Computed values

| Crystal | Space group | Method | Width of hyperbolic range [eV] | Mean interband ε2 from 800 to 2500 nm |
|---|---|---|---|---|
| hexagonal TbCo4B | P6/mmm | r2SCAN | 0.00 | 48 |
| tetragonal ScHf4N4 | I4/m | r2SCAN | 0.00 | 37 |